DFT results

adlayer of dmap on Ni(111), 0.85 nm² cell, dmap: 1-dimethylamino-2-propoxide | rev-vdW-DF2 (remark: not checked against measurements) | mean formation energy per adsorbate (1.2 per nm², against CH4(g), H2O(g), NH3(g) and H2(g)) 3.11 eV | mean formation energy per adsorbate (2.4 per nm², against CH4(g), H2O(g), NH3(g) and H2(g)) 3.53 eV | mean formation energy per adsorbate (3.5 per nm², against CH4(g), H2O(g), NH3(g) and H2(g)) 3.90 eV | mean formation energy per adsorbate (4.7 per nm², against CH4(g), H2O(g), NH3(g) and H2(g)) 4.21 eV
clean molybdenum (110) surface, reaction Mo(NtBu)2(NMe2)2 → Mo(NtBu)2(NMe2)* + NMe2* (Mo(NtBu)2(NMe2)2 = bis(tert-butylimido)bis(dimethylamido)molybdenum) at a full inhibitor layer of pyridine (bound by pyridine → C5H4N* + ½ H2; 4.6 per nm²), less one molecule per cell,, 1.54 nm² cell | optB88-vdW//r2SCAN+rVV10 (remark: not checked against measurements; from a constrained structure, not a true saddle; the top may be a constrained point on the way into the layer) | transition-state energy (relative to the separated reactants) 1.25 eV | shift of the transition-state energy by the inhibitor (inhibited less uninhibited surface, each at its best site) 5.27 eV
Al₃Ru₂ (I4/mmm), randomly distributed Al_Ru substitutional defects, 12.0 per 100 lattice sites, or 30% of the Ru sites | r2SCAN on PBEsol geometries | rough share of the projected density of states at the Fermi level (on Al) 18 % | rough share of the projected density of states at the Fermi level (on Ru) 82 %
Cl atom elimination from TaF₃Cl₂ upon gas-phase electron capture to leave the TaF₃Cl⁻ anion | PBE0-D3(BJ)//ωB97X-D3(BJ) (remark: not checked against measurements) | thermochemical threshold energy at 0 K 2.39 eV
H-terminated Si(110) except at the reaction site, reaction Si3H8(g) → Si2H5* + SiH3* (dissociative adsorption) at two top atoms that surface each other across a trough (bare Si and bare Si), 1.25 nm² cell | transition-state theory on r2SCAN+rVV10 (remark: this method missed its lab check on barriers) | log10 of the rate constant of crossing the barrier in s⁻¹ (from the adsorbed state, 400 °C) 9.8 | log10 of the rate constant of crossing the barrier in s⁻¹ (from the adsorbed state, 600 °C) 10.5 | log10 of the rate constant of crossing the barrier in s⁻¹ (from the adsorbed state, 800 °C) 11.0 | log10 of the rate constant of crossing the barrier in s⁻¹ (from the adsorbed state, 1000 °C) 11.3
SiC (P6₃mc), N substituting for Si at the (0001) triple Shockley-type stacking fault, (5,3) in Zhdanov notation,, 4H polytype, Zhdanov numbers counted towards the Si face, charge +1 | HSE06 on r2SCAN geometries (VASP) (remark: not checked against measurements; uncertain by about 0.01 eV from the potential step across the fault) | segregation energy (on the site nearest the fault plane, negative if bound, from the bulk's cubic site, from the side of the polar fault on which the guest's energy is lower) 0.193 eV | segregation energy (on the lowest site near the fault, negative if bound, from the bulk's cubic site, from the side of the polar fault on which the guest's energy is lower) 0.115 eV
gas-phase dissociation AlH3(NEtMe2)⁺ → AlH3⁺ + NEtMe2 | ωB97M-V//ωB97X-D3(BJ) (remark: not checked against measurements) | dissociation energy at 0 K 3.24 eV
loss of a neutral Ti atom on electron ionization of gaseous Ti(NH₂) to leave NH₂⁺ and 2 free electrons | CCSD(T)//ωB97X-D3(BJ) (remark: not checked against measurements; a ground state's spin is unsure) | thermochemical threshold energy at 0 K 14.38 eV
HfO₂ (Pca2₁), tantalum dopant on a hafnium site (Ta(Hf)), net spin 0 μB at charge -3 and 1 μB at charge -4 | DD-r2SCAN (remark: such values missed their lab check) | relaxation energy (charge -3, from the geometry of charge -4) 1.30 eV | Huang Rhys factor (charge -3, from the geometry of charge -4) 61 | effective phonon energy (charge -3, along the -3/-4 configuration coordinate) 18 meV | relaxation energy (charge -4, from the geometry of charge -3) 0.98 eV | Huang Rhys factor (charge -4, from the geometry of charge -3) 52 | effective phonon energy (charge -4, along the -3/-4 configuration coordinate) 14 meV
the gas-phase reaction Ru(acac)2(CO)2 → Ru(acac)(CO)2 + acac, acac: acetylacetonate | RPBE//PBE0-D3(BJ) (remark: not checked against measurements) | reaction enthalpy at 298 K 241.5 kJ/mol
Ag (Fm-3m), free-standing (110) slab, 0.44 nm thick,, 3 atomic layers, 300 K, current along [1-10] | PBEsol + non-self-consistent spin-orbit coupling on rescaled r2SCAN geometries (remark: not checked against measurements) | ballistic conductance per width 5.65 G₀/nm | ballistic conductance per cross-sectional area 1.02 ×10¹⁵ S/m² | ratio to the bulk's ballistic conductance per area 1.10 | ratio to the bulk's conductivity (at the same constant relaxation time) 1.06
the sublimation Ga2(C8H14BO)2(tBu)4(s) → Ga2(C8H14BO)2(tBu)4(g) (C8H14BO has SMILES [O-]B1C2CCCC1CCC2), molecular crystal, space group P1, 1 formula unit per primitive cell | r2SCAN-D4//rev-vdW-DF2 (remark: the same calculation in rev-vdW-DF2 missed its lab check on differences between like compounds) | static sublimation energy (no vibrations) 164.0 kJ/mol | sublimation enthalpy at 298 K (estimated as the static energy minus 2RT) 159.1 kJ/mol | D4 dispersion part of the static sublimation energy 120.1 kJ/mol